Simulation summary

Compound  Space group  Theory  Result
Hg₂SiSeS₃  P1, #1  r2SCAN  mean Se NN distance 2.302 Å
Ta₂CN  P3m1, #156  MGGAC  calculated energy band gap 0.00 eV